{"compound": "wurtzite AlN", "system": "density: 18, kelvin: 300, masses: electron 0.31 hole 1.78", "method": "py-sc-fermi", "log10 of the free electron concentration in cm⁻³ at room temperature": 13.3}